{"compound": "copper hafnium telluride Cu2HfTe3", "space_group": "P21/m", "method": "PET-OMat-S (machine-learned potential)", "bulk elastic modulus [GPa]": 33}